Calculated properties

| Crystal | Case | Method | Remark | Net Mo growth per cycle (100 °C) [atoms/nm²] | Net Si growth per cycle (100 °C) [atoms/nm²] | Net Mo growth per cycle (200 °C) [atoms/nm²] | Net Si growth per cycle (200 °C) [atoms/nm²] |
|---|---|---|---|---|---|---|---|
| thermal MoI4/SiH2I2 ALD of MoSi2 on tetragonal MoSi2(110) with Mo/Si termination | doses: 10 Pa for 2 s then 100 Pa for 10 s, with 5 s purges | a mean-field microkinetic model on RPBE//rev-vdW-DF2 (worse than guessing on published processes) | this model missed its lab check; growth from the precursor alone may be false; some by-products' volatility is assumed; no growth of MoSi2; that may be false, as this functional puts deposition too far uphill | 0.00 | 0.00 | 0.00 | 0.0098 |